compound	space group	theory	calculated band gap [eV]
Sc5BN6	P3m1, No. 156	rSCAN	1.60